Simulation summary

## B2 VRu (110) in Pm-3m, 6.3 Å film
hybrid DFT (HSE06) results
calculated band gap: 0.0 eV
expt.: bulk VRu (CsCl type, Pm-3m): band gap = 0 eV (a metal, no gap)